DFT results

Al1 As3 N1 Sb3 [Cm], -3% biaxial strain in the (001) plane by PBEsol -> volume 23.2 Å³ per atom